{"compound": "SiH(GeH3)2-GeH3(aq)", "system": "initial state, bond at the dash not yet attacked", "method": "ωB97M-V/SMD//B3LYP-D4", "Wiberg bond index of the Si–Ge bond to the leaving group": 0.99, "IAO charge on the central Si atom [e]": 0.14, "net atomic charge of the leaving Ge from IAO population analysis [e]": 0.24, "HOMO energy [eV]": -9.488, "lowest unoccupied MO energy (orbital may be spatially diffuse) [eV]": 1.269}
{"compound": "second intermediate in the aqueous cleavage of the Si-Ge bond of SiH(GeH3)2-GeH3 (a cluster model of SiGe) by F⁻", "system": "3 further explicit waters, etchant at 1 mol/L, associative path; at this point: with the bond broken and a new group on the center", "method": "ωB97M-V/SMD//B3LYP-D4", "Wiberg bond index of the Si–Ge bond to the leaving group": 0.07, "IAO charge on the central Si atom [e]": 0.75, "net atomic charge of the leaving Ge from IAO population analysis [e]": -0.30, "bond order (Wiberg) of the new Si–F linkage": 0.54}
{"compound": "first intermediate in the aqueous cleavage of the Si-Ge bond of SiH(OH)2-GeH3 (a cluster model of SiGe) by water", "system": "3 further explicit waters, in pure water, associative path; at this point: adduct", "method": "ωB97M-V/SMD//B3LYP-D4", "Wiberg bond index of the Si–Ge bond to the leaving group": 0.89, "IAO charge on the central Si atom [e]": 1.27, "net atomic charge of the leaving Ge from IAO population analysis [e]": 0.12}
{"compound": "first intermediate (IM1) of the aqueous Si(SiH3)2(OH)-GeH3 + HF reaction (Si–Ge cleavage, SiGe cluster model)", "system": "3 further explicit waters, etchant at 1 mol/L, associative path; at this point: adduct", "method": "ωB97M-V/SMD//B3LYP-D4", "Wiberg bond index of the Si–Ge bond to the leaving group": 0.69, "IAO charge on the central Si atom [e]": 0.83, "net atomic charge of the leaving Ge from IAO population analysis [e]": -0.06, "bond order (Wiberg) of the new Si–F linkage": 0.38}